Ag$_2$AuAl (space group P4/nmm, #129) / r2SCAN (remark: metallic, and in good metals electrons carry most of the heat) / Pugh ratio (K/G) 4.41 / v$_l$ 3.67 km s⁻¹ / v$_t$ 1.53 km s⁻¹ / Debye velocity 1.73 km s⁻¹ / Debye temperature T$_D$ 202 K / κ$_{ph}$,min 0.57 W/m-K
Y6BTe5 (space group C2/m) / r²SCAN+rVV10 / absorptive part ε$_2$ of the interband dielectric function averaged from 800 to 2500 nm 4.7